Computed values

crystal, space group, system, method, remark, energy of substitution [eV]
ScTlTe2, R-3m, "Br substituting for Te, 1 in 14", r2SCAN+SOC, doubtful: it includes the strain energy of another functional's geometry, -0.2